Calculated properties

| compound | space group | theory | remark | computed minimum direct band gap [eV] | expt. |
|---|---|---|---|---|---|
| HgCr2Se4 | Fd-3m | HSE06+D3 | D3 may have made this false | 0.57 | optical gap = 0.44 eV (spinel, 78 K, optical measurements) |